Q: What does r2SCAN meta-GGA give for Na3Mg2US6 (C2/m, no. 12)?
A: The elastic stiffness constant C44 is 29.1 GPa, the elastic stiffness constant C55 is 29.1 GPa, the elastic stiffness constant C66 is 32.0 GPa, the elastic stiffness constant C15 is -4.2 GPa, the elastic stiffness constant C25 is 4.2 GPa and the elastic stiffness constant C35 is 0.2 GPa.

Task: estimate the r2SCAN meta-GGA result for ScIrF6 (R-3, no. 148).
Answer: elastic stiffness constant C11 49.1 GPa, elastic stiffness constant C12 -6.7 GPa, elastic stiffness constant C13 25.6 GPa, elastic stiffness constant C33 69.8 GPa, elastic stiffness constant C44 46.6 GPa and elastic stiffness constant C14 -23.8 GPa

Task: estimate the r2SCAN meta-GGA result for KCu2VSe4 (Ama2).
Answer: elastic stiffness constant C11 39.2 GPa, elastic stiffness constant C12 13.9 GPa, elastic stiffness constant C13 11.1 GPa, elastic stiffness constant C22 33.0 GPa, elastic stiffness constant C23 15.2 GPa and elastic stiffness constant C33 70.9 GPa

Q: What does r2SCAN meta-GGA give for Na2ZnGeO4 (Pc, no. 7)?
A: The elastic stiffness constant C44 is 42.5 GPa, the elastic stiffness constant C55 is 42.2 GPa, the elastic stiffness constant C66 is 21.9 GPa, the elastic stiffness constant C15 is -0.8 GPa, the elastic stiffness constant C25 is -1.3 GPa and the elastic stiffness constant C35 is 1.3 GPa.